Compound; System; Functional; Remark; Result
bare W(110) slab; "reaction Hf(NEtMe)4 → Hf(NEtMe)3* + NEtMe* (Hf(NEtMe)4 = tetrakis(ethylmethylamido)hafnium) at a full inhibitor layer of butanethiol (bound by BuSH → C4H9S* + ½ H2; 6.1 per nm²), less one molecule per cell,, 1.48 nm² cell, gas at 10 Pa"; transition-state theory on optB88-vdW//r2SCAN+rVV10; "not checked against measurements; from a constrained structure, not a true saddle; the reference layer relaxed to a lower form; with estimated vibrations"; base-10 logarithm of the unimolecular rate constant from the adsorbed state in s⁻¹ at 250 °C -58.4
bare (100) face of TiN; "tricarbonyl(trimethylenemethane)ruthenium adsorbed on a full inhibitor layer of phenylphosphonic acid (bound by PhPO3H2 → PC6H6O3* + ½ H2; 4.5 per nm²), less one molecule per cell,, 1.78 nm² cell"; transition-state theory on r2SCAN+rVV10; "not checked against measurements; with estimated vibrations"; "Arrhenius activation energy of molecular desorption at 250 °C 0.49 eV; log10 of the pre-exponential factor for molecular desorption in s⁻¹ at 250 °C 17.6; log10 of the rate constant for non-dissociative desorption in s⁻¹ at 150 °C 11.7; log10 of the rate constant for non-dissociative desorption in s⁻¹ at 250 °C 12.9"
wurtzite CoO(0001) with 5.7 bridging OH per nm² (a model of cobalt's native oxide), carrying the product of MoO2Cl2 → MoO2Cl* + Cl*; reaction MoO2Cl* + H2 → MoHOCl(OH)*, 1.40 nm² cell, gas at 10 Pa; transition-state theory on optB88-vdW//r2SCAN+rVV10; "not checked against measurements; other bonds change too; the product can fall back, so it assumes a further step that takes 1 s; this method nearly closes the oxide's gap; with estimated vibrations"; "log10(net TOF / s⁻¹) at 150 °C, without competing reactions -15.5; log10(net TOF / s⁻¹) at 250 °C, without competing reactions -14.4; log10(net TOF / s⁻¹) at 350 °C, without competing reactions -14.0; log10(net TOF / s⁻¹) at 450 °C, without competing reactions -13.6"
methyl-terminated amorphous SiO2 with residual OH (2.8 Si-CH3 and 1.4 OH per nm²), a model of SiOCH; reaction O-H* + Ru(EtCp)(dmpd) → O-Ru(dmpd)* + EtCpH (Ru(EtCp)(dmpd) = (2,4-dimethylpentadienyl)(ethylcyclopentadienyl)ruthenium), 1.45 nm² cell, gas at 10 Pa; transition-state theory on rev-vdW-DF2//r2SCAN+rVV10; "this method missed its lab check on sticking probabilities; one patch of a glass that a learned potential made; the slab may have a lower form"; base-10 logarithm of the unimolecular rate constant from the adsorbed state in s⁻¹ at 250 °C -2.9